Calculated properties

Q: What does DFT-PBEsol give for a Co-on-Pd substitution (site 3 of 4) in trigonal NiPd7Pt4 [P-3m1, no. 164] (Co doping level: 14.3%)?
A: The cell length a is 2.714 angstrom, the c-axis lattice parameter is 26.58 angstrom, the average distance from the dopant site to its 12 nearest neighbors is 2.610 angstrom and the change in cell volume per atom is -1.979 %.